With DFT (r2SCAN), we obtain for V_Au^0 (site 3 of 5) in TaAu5 intermetallic in Amm2 (cell size N_atoms = 36) a mean outward NN displacement Δr around the defect of -0.065 Å and a largest displacement of a host atom of 0.105 Å.